First-principles data

formula	case	functional	Si 2p3/2 binding energy (referenced to the vacuum level, calibrated to one measured line) [eV]	Si 2p3/2 BE shift from the substrate signal [eV]
Si(100)-(2×1), with one OH and one H on each dimer, and every OH on the same side of the row	surface Si atom (bonded to 4 Si; 2.8 Å below the surface's top heavy atom; one of 8 alike)	PBEsol ΔSCF on r2SCAN+rVV10 geometries	103.64	-0.07